First-principles data

Formula & Space group & Theory & Result \\
\hline
trigonal K$_{2}$FrBr$_{3}$ & P$\bar{3}$m1, trigonal & r²SCAN+rVV10 shifted to the HSE06 gap & refractive index at long wavelengths 1.64; electronic permittivity 2.69; refractive index at 589 nm 1.66; birefringence at long wavelengths 0.007; birefringence at 589 nm 0.008; Abbe number 38 \\
cubic Fe$_{4}$ZrSc & F$\bar{4}$3m, cubic & r2SCAN & mean Bader basin volume (Sc) 10.9 Å³; mean Bader basin volume (Zr) 15.1 Å³; mean Bader basin volume (Fe) 15.6 Å³ \\
orthorhombic AmPuBa$_{2}$O$_{6}$ & Immm, orthorhombic & r²SCAN+U & nearest neighbours (Am–O) 2.17 Å; nearest neighbours (Pu–O) 2.20 Å; nearest neighbours (Ba–O) 2.97 Å \\
orthorhombic Nb$_{2}$MnCaN$_{4}$ & Cmcm, orthorhombic & r2SCAN & mean Bader basin volume (Ca) 11.2 Å³; mean Bader basin volume (Mn) 8.9 Å³; mean Bader basin volume (Nb) 11.0 Å³; mean Bader basin volume (N) 12.5 Å³ \\